Computed values

| crystal | system | functional | remark | result |
|---|---|---|---|---|
| freestanding (011)-oriented HfO₂ thin film 8 cation layers thick, cut from the ferroelectric orthorhombic Pca2_1 phase | P along c, 1 Cl⁻ added to the P+ surface and 1 H⁺ to the P− surface per 37 Å² | r2SCAN+rVV10 | not checked against measurements | mean bond length in cation layer 1 (counted from the polarization's positive face) 2.121 Å; mean bond length in cation layer 2 (counted from the polarization's positive face) 2.126 Å; mean bond length in cation layer 3 (counted from the polarization's positive face) 2.134 Å; mean bond length in cation layer 4 (counted from the polarization's positive face) 2.131 Å; mean bond length in cation layer 5 (counted from the polarization's positive face) 2.131 Å; mean bond length in cation layer 6 (counted from the polarization's positive face) 2.129 Å |
| bare W(110) surface | reaction Hf(NMe2)4 → Hf(NMe2)3* + NMe2* (Hf(NMe2)4 = tetrakis(dimethylamido)hafnium) at a full inhibitor layer of HCOOH (bound by HCOOH → CHO2* + ½ H2; 7.4 per nm²), less one molecule per cell,, 1.48 nm² of surface per supercell | r2SCAN+rVV10 | the inhibitors move aside, over an unknown barrier | Bader charge of the reacting W atom at the transition state 0.11 e; Bader charge of the reacting Hf atom at the transition state 2.58 e; Bader charge of the reacting N atom at the transition state -1.20 e |
| single Ru atom adsorbed on a pseudomorphic Ag bilayer on Mo(110) | - | transition-state theory on r2SCAN+rVV10 | not checked against measurements; the added element's arrangement is assumed | rate per path of hopping in the easiest direction (25 °C) 4.6e+06 s⁻¹; rate per path of hopping in the easiest direction (100 °C) 6.8e+07 s⁻¹; rate per path of hopping in the easiest direction (250 °C) 1.5e+09 s⁻¹; rate per path of hopping in the easiest direction (400 °C) 8.2e+09 s⁻¹ |
| the gas-phase ion-pair formation e⁻ + GaCl(NMe2)2 → Ga(NMe2)2⁺ + Cl⁻ + e⁻ | - | ωB97M-V//ωB97X-D3(BJ) | not checked against measurements | thermochemical threshold energy at 0 K 7.19 eV |
| amorphous InGaZnO₄ with a low mass density of 5.53 g cm⁻³ | Ga atom (bonded to 4 O; 3.30 Å from the defect) at an O vacancy holding two H (charge 0; as two H on metals; the missing O was bonded to 4 In; nearest metals In at 2.1 Å, In at 2.3 Å, In at 2.3 Å, In at 2.5 Å and Zn at 3.5 Å) | r2SCAN meta-GGA | such values missed their lab check; a learned potential made the glass; the structure isn't a minimum in HSE06 | quadrupole coupling C_Q of ⁷¹Ga 18.7 MHz; field-gradient asymmetry η 0.50 |
| GaMe3 adsorbed on hydroxylated monoclinic ZrO2(-111), with 4.5 bridging OH per nm² | 0.75 intact molecules per nm² | RPA@PBEsol//r2SCAN+rVV10 | not checked against measurements; a bond of the surface opens | adsorption energy (negative if bound) -1.14 eV |
| electron-induced cleavage of a free HfCl₂(OH)₂ molecule into neutral HfCl₂(OH), the OH⁺ fragment ion and 2 outgoing electrons | - | ωB97M-V//ωB97X-D3(BJ) | not checked against measurements | thermochemical threshold energy at 0 K 18.72 eV |
| N at the Σ7 symmetric tilt GB with (321) boundary plane and [-111] rotation axis in fcc Rh | 1 solute atom per 0.81 nm² | r2SCAN meta-GGA | only its sign was checked against measurements; the host has moments that may be an artifact | Rice-Wang change in the work of separation per solute atom (negative if embrittling) (solute at its most stable site on either fracture surface) -1.44 eV; change in the work of separation per area (solute at its most stable site on either fracture surface) -0.28 J/m² |